DFT results

Within optB88-vdW//rev-vdW-DF2, O3 on Cp-precovered Rh(211) (1.7 Cp/nm²) (A = 1.78 nm²) (remark: the same calculation in rev-vdW-DF2 missed its lab check on clean surfaces; an adsorbed state may be short-lived; it may split as it lands; the search may have missed a lower arrangement of the layer) is found to have an Ead (negative = bound) of -3.35 eV. Within r2SCAN+rVV10//rev-vdW-DF2, Al(CH2CHCH2)(N(CH3)2)2 adsorbed on Ni2Al3(10-11) terminated by aluminum (remark: the same calculation in rev-vdW-DF2 missed its lab check) is found to have an Ead (negative = bound) of -3.71 eV and a formation energy w.r.t. Al(s) + CH4(g) + NH3(g) + H2(g) of 3.86 eV. MoOCl2 adsorbed on the Si-terminated Mo3Si(110) surface precovered with 17.7 Si atoms/nm² (A = 1.35 nm²) was studied in RPBE//rev-vdW-DF2 (remark: the same calculation in rev-vdW-DF2 missed its lab check on clean surfaces; the search may have missed a lower arrangement of the layer), where its Ead (negative = bound) equals -1.96 eV. HfI4 adsorbed on bare monoclinic HfO2(-111) (coverage 0.76 per nm², intact) was studied in RPBE-D3//r2SCAN+rVV10 (remark: not checked against measurements), where its energy of adsorption, negative when adsorption is favorable equals -3.07 eV. Ru(CH2CHCHCH2)(CO)3 on H-precovered Ru(0001) (10.1 H/nm²) (A = 1.59 nm²) was studied in RPBE//rev-vdW-DF2 (remark: the same calculation in rev-vdW-DF2 missed its lab check on clean surfaces; a ligand is bound by another atom than usual; the search may have missed a lower arrangement of the layer), where its Ead (negative = bound) equals -0.80 eV and its shift in adsorption energy vs. the clean surface (positive if weaker) equals 0.81 eV. HiPr-amd adsorbed on Al/Cu-terminated θ-CuAl2(101) (HiPr-amd: N,N'-diisopropylacetamidine) was studied in optB88-vdW//rev-vdW-DF2 (remark: the same calculation in rev-vdW-DF2 missed its lab check), where its Ead (negative = bound) equals -1.53 eV and its E_form (ref. CH4(g), NH3(g), H2(g)) equals 5.10 eV. H2 on Ge(100)(2×1) with a single OH and a single H on each dimer, the OH groups aligned on one side of the row (0.78 intact molecules per nm²) was studied in r2SCAN+rVV10 (remark: not checked against measurements), where its energy of adsorption, negative when adsorption is favorable equals -0.09 eV. WF6 adsorbed on GaN(10-10) carrying a single NH2 on every top-layer Ga and a single H on every top-layer N (1.01 intact molecules per nm²) was studied in ωB97M-V//r2SCAN+rVV10 (remark: not checked against measurements; a bond of the surface opens), where its energy of adsorption, negative when adsorption is favorable equals -1.55 eV. Within rev-vdW-DF2, Si3H8 adsorbed on Si-terminated NiSi2(111) precovered with 15.6 Si per nm² (1.15 nm² cell) (remark: this method missed its lab check on clean surfaces) is found to have an Ead (negative = bound) of -0.45 eV and a shift in adsorption energy vs. the clean surface (positive if weaker) of 0.08 eV. Within r2SCAN+rVV10//rev-vdW-DF2, atomic I adsorbed on Si-terminated C54-TiSi2(111) precovered with 4.4 CH3CH(CH3)O per nm² (A = 1.36 nm²) (remark: the same calculation in rev-vdW-DF2 missed its lab check on clean surfaces; the surface itself rearranges; the layer rearranges into a higher form than its reference, and a lower one may exist; the layer has a lower arrangement that the search missed; the search may have missed a lower arrangement of the layer) is found to have an Ead (negative = bound) of -2.15 eV and a shift in adsorption energy vs. the clean surface (positive if weaker) of 0.30 eV. Within RPBE-D3//r2SCAN+rVV10, Si2Cl6(ads) on bare β-phase Si3N4(0001) (0.67 intact molecules per nm²) (remark: not checked against measurements; partly dissociated, with a bond stretched by over 18%; the surface is metastable, as it has a lower form; at best metastable, as a reacted form is lower in r2SCAN+rVV10) is found to have an energy of adsorption, negative when adsorption is favorable of -2.94 eV. chd adsorbed on Ir(111) precovered with 3.1 acac per nm² (1.61 nm² cell, acac: acetylacetonate, chd: 1,3-cyclohexadiene) was studied in optB88-vdW//rev-vdW-DF2 (remark: the same calculation in rev-vdW-DF2 missed its lab check on clean surfaces; the layer has a lower arrangement that the search missed; the search may have missed a lower arrangement of the layer), where its Ead (negative = bound) equals -0.55 eV. TiI4 on Si(111) whose top Si atoms each carry one H (0.87 intact molecules per nm²) was studied in r2SCAN+rVV10 (remark: not checked against measurements), where its energy of adsorption, negative when adsorption is favorable equals -0.42 eV. Within r2SCAN+rVV10, O2/anatase-TiO2(001), clean surface (0.78 intact molecules per nm²) (remark: not checked against measurements; the real surface's reconstruction is left out; the surface is metastable, as it has a lower form) is found to have an energy of adsorption, negative when adsorption is favorable of -0.20 eV. Within RPBE//rev-vdW-DF2, SiH3CH3 adsorbed on Si-terminated tetragonal MoSi2(112) precovered with 3.6 (Cp) per nm² (A = 1.65 nm²) (remark: the same calculation in rev-vdW-DF2 missed its lab check on clean surfaces; the search may have missed a lower arrangement of the layer) is found to have an Ead (negative = bound) of 0.21 eV. Within r2SCAN+rVV10//rev-vdW-DF2, Ti(CH3)Cl3 adsorbed on Al-terminated Al3Ti(110) precovered with 5.7 C2H5 per nm² (1.4 nm² cell) (remark: the same calculation in rev-vdW-DF2 missed its lab check on clean surfaces; an adsorbed state may be short-lived) is found to have an Ead (negative = bound) of -0.39 eV.